Calculated properties

Pca2_1 Hf0.5Zr0.5O2:W with 12.5% W and 6.25% charge-compensating vacancies, both on the cation sublattice, fully relaxed, single Zr14Hf12W4O64 SQS by r2SCAN meta-GGA (remark: the polar phase is strongly distorted) => mean static dielectric constant at fixed strain 27.4, static relative permittivity εr along the long axis a at constant strain 24.2, static dielectric tensor component ε22 at constant strain 26.8, static relative permittivity εr along the polar c-axis at constant strain 31.3
Sr-doped, O-deficient tetragonal Hf0.5Zr0.5O2 (P42/nmc) with Sr on 3.12% of cation sites and compensating vacancies on 1.56% of O sites, epitaxially strained to the (111) plane of the polar phase at 0% biaxial strain, in its own lowest-energy orientation, single Zr16Hf15SrO63 SQS by GGA-PBEsol (remark: the same calculation in r2SCAN+rVV10 missed its lab check) => mean static dielectric constant at fixed strain 52.1, static permittivity normal to the film at fixed strain, with its fourfold axis at about 55° to the film's normal 54.7, smallest principal value of εr^S (static) 22.1, middle principal static relative permittivity at fixed strain 64.3, largest eigenvalue of the static dielectric tensor at fixed strain 70.1
polar orthorhombic ZrO2 (space group Pca2_1) with 3.12% of the cations replaced by Ca and 3.12% by Mo, fully relaxed, single Zr30CaMoO64 SQS by DFT-LDA => mean static dielectric constant at fixed strain 25.7, static relative permittivity εr along the long axis a at constant strain 22.2, static dielectric tensor component ε22 at constant strain 27.7, static relative permittivity εr along the polar c-axis at constant strain 27.1
rock-salt MgO, (111) film at 0% biaxial strain, space group Fm-3m, pseudocubic axes a ≤ b ≤ c, single domain at 0 K and fixed strain by GGA-PBEsol (remark: not checked against measurements; r2SCAN+rVV10 misses the rise in permittivity seen in real (Be,Mg)O films) => mean static relative permittivity 10.1, through-thickness static relative permittivity 10.1, εs along a 10.1, static permittivity εb 10.1, c-axis static κ 10.1